When Zn3S2Se [Cmc21] is calculated with r2SCAN+SOC, the formation energy is -0.9 eV atom⁻¹.

We ran HSE06 on P replacing Se ($\mathrm{P_{Se}}$) (next to 3 Pb and 3 Sn) in Pb$_2$SnS$_2$Se [P1] (1 in every 6 substituted) and found that its computed gap between the highest occupied and lowest unoccupied levels is 0.000 eV.

We ran SCAN+rVV10 on the (11-20) facet of Hf-Au-Al compound HfAuAl [P6$_3$/mmc] (thickness t = 8.9 Å) and found that its mean density of states in a window of roughly ±0.2 eV centred on E$_F$ is 0.866 states/eV per atom.

We ran EV93 on a sheet of HfSSe and found that its computed maximum bandgap in the neighbourhood of the Fermi energy is 1.032 eV and its computed gap between the highest occupied and lowest unoccupied levels is 1.032 eV.

We ran r2SCAN on BiAsSe [Pnma] and found that its lattice parameter a is 8.206 Å, its b lattice parameter is 3.892 Å and its unit-cell parameter c is 10.34 Å.

When B substituting for Se (site 1 of 2) in GaSe [P-6m2] (1 in 16) is calculated with r2SCAN+D3(BJ), the lattice parameter a is 3.769 Å, the unit-cell parameter c is 15.60 Å, the average distance from the impurity site to the 3 nearest atoms is 2.035 Å and the relative change in volume per atom is -2.252 %.

We ran PET-OMat-S (machine-learned potential) on the Sc-Au-In compound ScAuIn [P-62m] and found that its Hill shear modulus is 41.70 GPa, its Hill Young's modulus E$_H$ is 108.3 GPa, its elastic tensor component C$_{11}$ is 161.1 GPa, its elastic tensor component C$_{12}$ is 61.80 GPa, its elastic tensor component C$_{13}$ is 74.89 GPa and its elastic tensor component C$_{33}$ is 92.63 GPa.

We ran r2SCAN+D3(BJ) on Nb replacing Zr ($\mathrm{Nb_{Zr}}$) in cubic MgZrF$_6$ (1 in every 4 substituted) (remark: doubtful: the run may have ended in a false, metastable or unconverged electronic or spin state) and found that its computed maximum bandgap in the neighbourhood of the Fermi energy is 5.853 eV and its computed gap between the highest occupied and lowest unoccupied levels is 0.000 eV.

When the Ir-Ni-Pt-Ag compound IrNi$_5$PtAg [I2$_1$2$_1$2$_1$] is calculated with PET-OMat-S (machine-learned potential), the B$_0$ is 191 GPa.

We ran rigid-ion Morse (force field) on the (100) facet of Zr$_2$TiO$_6$ (zirconium titanium oxide) [P4$_2$/mnm] (thickness t = 7.1 Å) and found that its surface energy σ is 2.3 J m⁻².

When the (010) facet of ZrRhAs (zirconium rhodium arsenide) [Pnma] (thickness t = 7.8 Å) is calculated with r2SCAN, the computed band gap E$_g$ is 0.0 eV.

When Ti substituting for V (site 2 of 2) in V3Mo5 [P4/mmm] (8.33% Ti) is calculated with mBEEF, the mean density of states in a window of roughly ±0.4 eV centred on E$_F$ is 0.652 states/eV per atom.

When Si replacing Al ($\mathrm{Si_{Al}}$) (site 3 of 4) in Sc-Hf-Al compound ScHf$_3$Al$_8$ [P3m1] (1 in every 24 substituted) is calculated with r2SCAN, the lattice parameter a is 5.231 Å, the unit-cell parameter c is 8.686 Å, the average distance from the impurity site to the 6 nearest atoms is 2.627 Å and the relative change in volume per atom is -0.699 %.

We ran PBEsol on Ga replacing Zn ($\mathrm{Ga_{Zn}}$) (next to 1 S and 3 Se) in ordered Mg$_{0.5}$Zn$_{0.5}$S$_{0.5}$Se$_{0.5}$ [Pm] (doped with 12.5% gallium) and found that its net spin magnetization integrated over the cell is 0.925 μB and its maximum local spin moment is 0.229 μB.

When vanadium replacing Zr (site 2 of 2) in Zr$_3$Ti$_4$N$_7$ (zirconium titanium nitride) [R-3m] (doped with 16.7% vanadium) is calculated with TASK, the mean density of states in a window of roughly ±0.4 eV centred on E$_F$ is 0.394 states/eV per atom.

When an isolated sheet of CoC$_4$N$_2$H$_4$Cl$_2$ [Cmmm] (3 layers thick) is calculated with rVV10 (remark: doubtful), the cleavage energy is 0.3 J m⁻².

We ran LDA on the (010) surface of Na2HOBr [P21/m] (5.6 Å film) and found that its ionisation energy is 5.2 eV.

We ran PBEsol on Ca$_3$Ag$_3$As$_2$P [P-62m] and found that its formation energy is -0.8 eV atom⁻¹.

We ran r2SCAN on the (001) surface of TaSi [P213] (7.5 Å film) (remark: doubtful) and found that its workfunction is 4.1 eV.

We ran HSE06 on neutral Hf on the Al site ($\mathrm{Hf_{Al}}$) (site 1 of 2) in Hf-Zr-Al compound Hf$_2$Zr$_2$Al$_3$ [Cmmm] (28-atom simulation cell, with respect to the elemental phases) (remark: doubtful: it includes the strain energy of another functional's geometry) and found that its energy of formation is 2.6 eV.

When TiAl2 [I41/amd] is calculated with BEEF-vdW, the mean density of states in a window of roughly ±0.4 eV centred on E$_F$ is 0.469 states/eV per atom.

When MgCN$_2$ [I-42d] is calculated with HSE06, the computed smallest direct gap is 5.678 eV.

When BaCaMn$_2$O$_5$ (barium calcium manganese oxide) [P4/mmm] is calculated with PBEsol (remark: not the ground state), the mean density of states in a window of roughly ±0.4 eV centred on E$_F$ is 0.284 states/eV per atom, the spin polarization near the Fermi level is 19.99 % and the maximum local spin moment is 3.201 μB.

We ran PBEsol on the Zr-Rh-Ga compound Zr$_3$RhGa$_5$ [P-62m] and found that its B$_0$ is 139 GPa.